First-principles data

| formula | symmetry | case | theory | remark | result |
|---|---|---|---|---|---|
| (100) δ-NbNi3 surface | - | 6.3 Å film | LDA | - | WF 4.6 eV |
| Mn3Sn | P6_3/mmc, #194 | - | GGA-PBEsol | - | cell parameter a 5.366 Å; c-axis lattice parameter 4.248 Å; ρ 8.887 g/cm3; mean nearest-neighbour distance 2.494 Å; shortest interatomic distance d_min 2.429 Å |
| Ca6SnGeO2 | Fm-3m | - | MACE-MPA-0 (machine-learned potential) | - | transverse sound velocity v_t of the polycrystalline aggregate 3.649 km s⁻¹; θ_D from the mean sound velocity 424.7 K |
| orthorhombic MgSiN2 | Pna21 | (100) surface, 13.3 Å film | PET-MAD-S 1.6 (machine-learned potential) | - | specific surface energy 2.0 J m-2 |
| InGa5PAs5 | Cm, #8 | neutral phosphorus-on-gallium antisite (site 2 of 5), 36-atom cell | PBEsol+D3(BJ) | doubtful | total spin moment per cell 0.151 μ_B; maximum spin magnetic moment on a single atom 0.022 μ_B |
| (100) Ga2AlSb3 surface | Imm2, #44 | 8.7 Å film | r²SCAN | - | theoretical minimum direct energy gap 1.007 eV |
| HfSnO4 | Cmmm | neutral Hf-on-Sn antisite, 24-atom cell, from the pure elements | MACE-MPA-0+D3(BJ) (machine-learned potential) | - | formation energy E_f -5.4 eV |
| (11-20) SnGe surface | P6_3/mmc, #194 | 4.1 Å film | PET-OMAD-S (machine-learned potential) | - | specific surface energy 0.5 J m-2 |
| (11-20) GaAlP2 surface | P3m1, #156 | 7.8 Å film | GGA-PBE | - | electron affinity 3.9 eV |
| VW2Si6 | Fmmm, #69 | - | WC | doubtful: it includes the strain energy of another functional's geometry | formation energy per atom -0.4 eV atom⁻¹ |
| KBe2BO3F2 | R32, #155 | nitrogen at the oxygen position, 1 in 12 | r²SCAN | - | cell parameter a 4.438 Å; c-axis lattice parameter 18.61 Å; average distance from the dopant site to its nearest neighbor 1.436 Å; change in average atomic volume 0.755 % |
| IrNiAs | P4/nmm | Cu substituting for Ni, 25% Cu | GGA-PBE | doubtful: the average over energy may be far from the value at the Fermi level itself, and can even change the other way | N(E) within ~0.4 eV of E_F 0.355 states/eV per atom |
| MnP-type NiSi | - | - | GGA-PBE | - | N(E) within ~0.4 eV of E_F 0.267 states/eV per atom |
| Mg3SSe2 | P3m1, #156 | chlorine at the sulfur position, 1 in 4 | GGA-PBE | - | cell parameter a 4.208 Å; c-axis lattice parameter 10.26 Å; ⟨d_NN⟩ (dopant site, 4-fold coordination) 2.696 Å; change in average atomic volume 2.604 % |
| ZrSnS4 | P2/m | - | PBE+D3(BJ) | - | cell parameter a 5.763 Å; lattice parameter b 3.640 Å; c-axis lattice parameter 6.395 Å |
| InAlB2Sb4 | Cm, #8 | - | GGA-PBEsol | - | formation energy per atom 0.4 eV atom⁻¹ |